Task: estimate the r2SCAN+rVV10 result for Ba₄AgI₃ [P2/c].
Answer: density 5.10 g/cm³ and cohesive energy 3.26 eV/atom

Q: What does r²SCAN give for beta-hafnium nitride iodide?
A: The density is 8.25 g/cm³, the energy above competing phases is 66 meV/atom and the cohesive energy is 5.73 eV/atom.